Calculated properties

crystal & space group & case & functional & remark & result \\
\hline
CaMn2As2 & P-3m1 & +1% biaxial strain in the (0001) plane & HSE06 & not the ground state & total magnetic moment per atom 2.00 μ_B/atom \\
orthorhombic Nb$_{2}$Rh$_{4}$ZnHg & Cmmm, #65 & - & PET-MAD-S 1.6 (machine-learned potential) & doubtful: it relaxed to a cell whose proportions differ from the given one's by over 8% & shear sound speed (polycrystalline) 2.528 km/s; Debye characteristic temperature from elastic data 339.9 K \\